When rhombohedral FeLa2LiO6 [R-3] is calculated with vdW-DF-cx (remark: not the ground state), the maximum local spin moment is 2.329 μ_B. We ran DFT (r2SCAN) on Mn2Al5Ga [Pnnm] and found that its maximum local spin moment is 1.150 μ_B.